Calculated properties

formula & space group & case & theory & remark & result \\
\hline
Zn2MgTe3 & P3m1 & +0.8% biaxial strain in the (11-20) plane & PET-OMat-S (machine-learned potential) & - & elastic strain energy 0.913 meV/atom; ⟨σ_∥⟩ (tension positive) 0.575 GPa \\
anatase TiO2 & I41/amd & +1% uniaxial strain along [110] & PBEsol & - & elastic strain energy 0.584 meV/atom; uniaxial tensile stress (negative in compression) 1.716 GPa \\
Ba2ZrPbO6 & Fm-3m & +2% biaxial strain in the (111) plane, other dimensions held & PBE & - & elastic strain energy 11.10 meV/atom; ⟨σ_∥⟩ (tension positive) 5.288 GPa \\
BiSbSeTe2 & Cm & -2.4% uniaxial strain along [100] & PBE+D3(BJ) & - & elastic strain energy 1.914 meV/atom; uniaxial tensile stress (negative in compression) -0.841 GPa \\
PZT 50/50 & Pmm2 & -1% biaxial strain in the (001) plane & PBEsol & - & elastic strain energy 1.447 meV/atom; ⟨σ_∥⟩ (tension positive) -1.615 GPa \\
Ga2InP2As & Imm2 & +1.2% uniaxial strain along [100] & PBE & - & elastic strain energy 1.075 meV/atom; uniaxial tensile stress (negative in compression) 1.200 GPa \\
Al2GaIn2P5 & Cm & +0.75% biaxial strain in the (100) plane & MACE-MPA-0 (machine-learned potential) & - & elastic strain energy 1.216 meV/atom; ⟨σ_∥⟩ (tension positive) 1.123 GPa \\
Co6TiGe6 & P6/mmm & -1.5% biaxial strain in the (0001) plane & MACE-MPA-0 (machine-learned potential) & - & elastic strain energy 7.005 meV/atom; ⟨σ_∥⟩ (tension positive) -5.848 GPa \\
GaAl2P2As & P3m1 & +3% biaxial strain in the (10-10) plane & GFN1-xTB (tight binding) & - & elastic strain energy 14.40 meV/atom; ⟨σ_∥⟩ (tension positive) 3.457 GPa \\
HfSSe & P2_1/m & +1.6% uniaxial strain along [001], other dimensions held & PBE+D3(BJ) & - & elastic strain energy 2.206 meV/atom; uniaxial tensile stress (negative in compression) 2.000 GPa \\
YIn3N4 & Cmmm & +0.75% biaxial strain in the (100) plane & PBE & - & elastic strain energy 1.397 meV/atom; ⟨σ_∥⟩ (tension positive) 2.360 GPa \\
CdHgSTe & P3m1 & +1% uniaxial strain along [0001] & Stillinger-Weber (force field) & - & elastic strain energy 0.586 meV/atom; uniaxial tensile stress (negative in compression) 0.657 GPa \\
potassium carbonate & P6_3/mmc & +3% uniaxial strain along [0001] & PBE & - & elastic strain energy 0.619 meV/atom; uniaxial tensile stress (negative in compression) 0.555 GPa \\
NbTaAl2O8 & Cm & -4.5% uniaxial strain along [010] & SevenNet-l3i5 (machine-learned potential) & - & elastic strain energy 19.60 meV/atom; uniaxial tensile stress (negative in compression) -11.37 GPa \\
WGeSiO6 & P2 & +1.5% uniaxial strain along [001] & PBE & - & elastic strain energy 0.379 meV/atom; uniaxial tensile stress (negative in compression) 0.605 GPa \\
Bi2GaIn & R3m & +1.6% biaxial strain in the (0001) plane, other dimensions held & LDA & doubtful & elastic strain energy 4.882 meV/atom \\
CoCuAl2 & R3m & +1% biaxial strain in the (10-10) plane & MACE-MPA-0 (machine-learned potential) & - & elastic strain energy 1.467 meV/atom; ⟨σ_∥⟩ (tension positive) 1.725 GPa \\
Cu3Co & Cmmm & +2% uniaxial strain along [100] & MEAM (force field) & - & elastic strain energy 2.130 meV/atom; uniaxial tensile stress (negative in compression) 2.792 GPa \\
YSc4InN6 & Amm2 & -1.2% biaxial strain in the (001) plane & r2SCAN & - & elastic strain energy 2.925 meV/atom; ⟨σ_∥⟩ (tension positive) -2.621 GPa \\
51R-silicon carbide & R3m & +1.5% biaxial strain in the (0001) plane, other dimensions held & MACE-MPA-0 (machine-learned potential) & - & elastic strain energy 8.557 meV/atom; ⟨σ_∥⟩ (tension positive) 8.421 GPa \\
Cd8Ni3Ir3 & C2/m & +2.4% biaxial strain in the (010) plane, other dimensions held & PBE & doubtful & elastic strain energy 12.02 meV/atom \\
AlGaN2 & P3m1 & +1.6% biaxial strain in the (0001) plane & PET-OMat-S (machine-learned potential) & - & elastic strain energy 7.416 meV/atom; ⟨σ_∥⟩ (tension positive) 6.438 GPa \\
MoWO6 & Amm2 & -1.5% biaxial strain in the (001) plane & rev-vdW-DF2 & - & elastic strain energy 7.838 meV/atom; ⟨σ_∥⟩ (tension positive) -6.358 GPa \\
Hf2ZrS3Se3 & P3m1 & -1.5% biaxial strain in the (0001) plane & rev-vdW-DF2 & - & elastic strain energy 4.474 meV/atom; ⟨σ_∥⟩ (tension positive) -1.998 GPa \\